DFT results

IrCo₃Si₄ (iridium cobalt silicide) in R3 by optB88-vdW => theoretical band gap 0.0 eV